With rev-vdW-DF2, we obtain for an adlayer of atomic O on Pt(111) (1.29 nm² cell) (remark: the surface itself rearranges; at best metastable in rev-vdW-DF2) a Φ at 11.7 adsorbates per nm² of 6.69 eV and a mean atoms-in-molecules (Bader) net charge per adsorbate at 11.7 per square nanometre of -0.66 e. Calculations on one Sr atom on free-standing graphene with a 21.8° tilt boundary of pentagons and heptagons (where it lands, in a periodic sheet of 96 atoms) with r2SCAN+rVV10 yield a φ on the metal-atom side of 3.00 eV. Calculations on S adsorbed on clean Ir(111), coverage 11.8 nm⁻² (surface area of 0.76 nm² per cell) with rev-vdW-DF2//r2SCAN+rVV10 (remark: a rebuilt layer, which a real surface needn't reach; r2SCAN+rVV10 missed its lab check on level shifts) yield an electronic work function of 4.98 eV and a change in work function from the unmodified surface of -0.79 eV. With r2SCAN+rVV10, we obtain for pseudomorphic Rh on Ir(100) (3 monolayers) an electronic work function (EWF) of 5.20 eV, a closest film–substrate contact to Ir, first film layer of 2.70 Å, a first-layer Bader charge per atom of 0.03 e, a magnitude of the Hirshfeld spin population N↑ − N↓ per atom in the top layer of 0.00 μB and a d-band center of the top layer relative to the Fermi level of -1.78 eV. With rev-vdW-DF2//r2SCAN+rVV10, we obtain for H adsorbed on clean Ru(0001), coverage 5.3 nm⁻² (surface area of 0.76 nm² per cell) (remark: r2SCAN+rVV10 missed its lab check on level shifts) an electronic work function of 5.26 eV and a change in work function from the unmodified surface of 0.02 eV. With r2SCAN+rVV10, we obtain for a fully strained (unrelaxed in-plane) epitaxial Ti layer on Ir(100) (2-monolayer film) an electronic work function (EWF) of 4.28 eV, a closest film–substrate contact to Ir, first film layer of 2.78 Å, a magnitude of the Hirshfeld spin population N↑ − N↓ per atom in the top layer of 1.18 μB and a d-band center of the top layer relative to the Fermi level of 1.48 eV. With rev-vdW-DF2, we obtain for atomic Br adlayer on Si-terminated Mo₅Si₃(110) (in-plane cell area 1.01 nm²) a Φ at 5.0 adsorbates per nm² of 5.23 eV, a mean atoms-in-molecules (Bader) net charge per adsorbate at 5.0 per square nanometre of -0.49 e, a Φ at 6.0 adsorbates per nm² of 5.34 eV, a mean atoms-in-molecules (Bader) net charge per adsorbate at 6.0 per square nanometre of -0.50 e, a Φ at 7.0 adsorbates per nm² of 5.27 eV and a mean atoms-in-molecules (Bader) net charge per adsorbate at 7.0 per square nanometre of -0.49 e. With PBEsol on rescaled r2SCAN geometries, we obtain for an unsupported 0.69-nm-thick nanosheet with (111) faces, made of Al (#225) (3 atomic layers thick, top surface covered by an ordered fluorine overlayer at 7.3 atoms nm⁻²) (remark: this method missed its lab check on elements' work functions; partly reconstructed from the ideal cut) a WF (avg. of top and bottom faces) of 4.27 eV. With RPBE on rescaled r2SCAN geometries, we obtain for an unsupported Ø 0.65 nm nanowire with [100] axial orientation, made of Ta (#229) (6 atoms in one repeat length) (remark: this method missed its lab check on elements' work functions) a workfunction ϕ of 3.57 eV. Calculations on a free-standing 0.63 nm thick (100) film of Mo (Im-3m) (4 atomic layers, with 10.1 N atoms/nm² adsorbed in an ordered layer on the top face) with r2SCAN (remark: this method missed its lab check on elements' work functions; magnetic here, unlike the bulk, perhaps spuriously) yield a WF (avg. of top and bottom faces) of 3.60 eV. Calculations on an unsupported 0.64-nm-thick nanosheet with (110) faces, made of Ir-Al compound IrAl (#221) (3 atomic layers thick, top surface covered by an ordered hydrogen overlayer at 7.9 atoms nm⁻²) with PBEsol on rescaled r2SCAN geometries (remark: this method missed its lab check on elements' work functions) yield a WF (avg. of top and bottom faces) of 5.18 eV. Calculations on I adsorbed on clean Cu(100), coverage 1.0 nm⁻² (surface area of 1.01 nm² per cell) with r2SCAN+rVV10 (remark: this method missed its lab check on level shifts) yield an electronic work function of 4.54 eV and a change in work function from the unmodified surface of -0.06 eV.